rev-vdW-DF2 run on cubic Laves phase GdIr2 finished: spin moment per Gd atom = 6.97 Bohr magnetons
PBE0 run on Ag2Nb(S2)(P2S6) (Pnma, no. 62) finished: calculated bandgap energy = 3.42 eV